| formula | symmetry | system | theory | remark | result |
|---|---|---|---|---|---|
| hexagonal Al₆MnGe₂ | #189 | on the lattice of MnAl6Si2 | r²SCAN | - | density of states within about 0.2 eV of the Fermi level 0.269 states/eV per atom; shear modulus (Hill average) 61.17 GPa; Young's modulus (Hill average) 155.9 GPa; elastic constant C11 208.7 GPa; elastic constant C12 84.89 GPa; elastic constant C13 76.55 GPa |
| monoclinic ordered Sn₀.₅Si₂.₅N₄ | #6 | - | GGA-PBEsol | - | onset of strong absorption (10 per μm) 4.261 eV; reflectance at 589 nm 14.95 %; refractive index at 589 nm 2.261; extinction coefficient at 589 nm 0.000; refractive index at 193 nm 2.761; extinction coefficient at 193 nm 0.758 |
| ordered Sn₀.₅Ge₀.₅Se₂ | - | ultrathin sheet | SCAN | - | computed band gap 0.46 eV |
| HfSSe | P63mc | - | rev-vdW-DF2 | - | bulk modulus 36 GPa |
| Sc3NiZn2 | P-3m1 | at 3 GPa | vdW-DF2 | - | volume 18.0 Å³/atom |
| rhombohedral ordered Sn₀.₅Ge₀.₅Sc₂S₄ | #160 | on the lattice of SnGeSc4Se8 | r²SCAN | - | computed smallest direct gap 1.586 eV |
| orthorhombic NbTi₂VO₈ | #35 | on the lattice of VHf2NbO8 | optB88-vdW | - | net moment 0.17 μB/atom |
| hexagonal Al₃CuNiPdZr₃ | #174 | +0.75% biaxial strain in the (11-20) plane | WC | - | density of states within about 0.2 eV of the Fermi level 0.627 states/eV per atom |
| tetragonal Ni₈Pd₂CoMn | #107 | - | HSE | - | net moment 1.09 μB/atom |
| NbCrTi4Si2C8 | Pm | - | r2SCAN+rVV10 | doubtful: it includes the strain energy of another functional's geometry | energy of formation -0.13 eV/atom |
| cubic ordered Cd₀.₇₅Zn₀.₂₅Te | #215 | - | DD-r2SCANH | - | computed smallest direct gap 1.877 eV |
| Mn4Co2PdNi | Amm2 | - | r²SCAN | - | density of states within about 0.2 eV of the Fermi level 0.445 states/eV per atom; spin polarisation near the Fermi level 43.00 %; largest spin moment on one atom 3.627 μB |
| rhombohedral MoMn₂N | #160 | +2% biaxial strain in the (11-20) plane, other dimensions held | GGA-PBEsol | - | mean distance to the nearest neighbour 2.134 Å; shortest distance from N to its first shell of neighbours 1.949 Å; longest distance from N to its first shell of neighbours 2.004 Å |
| monoclinic silver dithionate | #12 | - | r2SCAN+D3(BJ) | - | density 4.064 g/cm³; mean distance to the nearest neighbour 1.638 Å; lattice constant a 6.781 Å; lattice constant b 7.579 Å; lattice constant c 6.707 Å; β of the conventional cell 117.0 ° |
| monoclinic HAlTeO₅ | #15 | - | HSE | - | mean distance from the Te site to its 4 nearest neighbours 1.799 Å |
| tetragonal WK₄O₅ | #79 | - | r²SCAN | - | mean electron mass 0.79 m_e |
| ZrTaN2 | Pmma | - | HSEsol+SOC | - | computed band gap 0.00 eV |
| C16H11IO | P1 | - | HSE06+D3 | - | volume 11.3 Å³/atom |
| Ga2Al4N5As | P3m1 | - | PET-OMat-S (machine-learned potential) | - | energy of formation -0.84 eV/atom |
| monoclinic C₂H₆Zn | #14 | at 2 GPa | B3LYP | - | computed smallest direct gap 5.945 eV |
| orthorhombic NbW₃ | #63 | - | r²SCAN | doubtful | density of states within about 0.2 eV of the Fermi level 0.322 states/eV per atom |
| ZrNbSiGe | Pmmm | -1% biaxial strain in the (100) plane | r²SCAN | - | longest distance from Si to its first shell of neighbours 2.681 Å; strain normal to the (100) plane 0.892 % |
| tetragonal SnHgSTe | #119 | on the lattice of PbSnSTe | GGA-PBEsol | - | density of states within about 0.2 eV of the Fermi level 0.323 states/eV per atom |
| ZrVFe3Co | R3m | on the lattice of ZrNbFe3Co | GGA-PBEsol | doubtful | mean distance to the nearest neighbour 2.502 Å; mean distance from the V site to its 16 nearest neighbours 2.839 Å |
| Hf2PdN | Cmcm | - | MS1 | - | computed band gap 0.00 eV |
| monoclinic ordered MgCu₂Si₀.₅Ge₀.₅S₃Se | #8 | at 20 GPa | HSE | - | computed smallest direct gap 1.911 eV; hole mass (harmonic mean over directions) 0.552 m_e |
| rhombohedral OsCaF₆ | #166 | - | GGA-PBEsol | doubtful: the average over energy may be far from the value at the Fermi level itself, and can even change the other way | density of states within about 0.2 eV of the Fermi level 0.877 states/eV per atom |
| CdGeP2 | P-4m2 | - | mTASK | - | median energy of the optical transitions 5.071 eV |
| trigonal ordered Ga₀.₈₇₅Al₀.₁₂₅Te₀.₃₇₅Se₀.₆₂₅ | #156 | +1.5% biaxial strain in the (0001) plane, other dimensions held | r2SCAN+D3(BJ) | - | computed smallest direct gap 0.733 eV |
| trigonal In₈N₃As₄Bi | #156 | - | r²SCAN | - | energy of formation 0.02 eV/atom |
| MnPt3Pd | Imm2 | - | GGA-PBEsol | not the ground state | density 17.00 g/cm³; mean distance to the nearest neighbour 2.702 Å; lattice constant a 2.767 Å; lattice constant b 3.804 Å; lattice constant c 13.86 Å; mean distance from the Pt site to its 12 nearest neighbours 2.745 Å |
| hexagonal W₃VSe₆Te₂ | #187 | - | rev-vdW-DF2 | doubtful: the average over energy may be far from the value at the Fermi level itself, and can even change the other way | density of states within about 0.4 eV of the Fermi level 0.218 states/eV per atom |